Formula & Space group & Method & Result \\
\hline
Co$_{6}$Mn$_{5}$Si & Immm & DFT (PBEsol) & volume per atom 11.0 Å^3/atom \\
wolfram & Im$\bar{3}$m & DFT-LDA & near-Fermi-level density of states (DOS, window half-width ≈ 0.2 eV) 0.483 states/eV per atom; Fermi-surface average of v$_{F}$ 7.993 10⁵ m/s \\
Al$_{2}$Ga$_{3}$In$_{2}$Sb$_{7}$ & R3m & PET-OMat-S (machine-learned potential) & volume per atom 31.9 Å^3/atom \\
In$_{5}$AgLa & P4/mmm & HSE06 hybrid DFT & calculated VBM–CBM gap 0.00 eV \\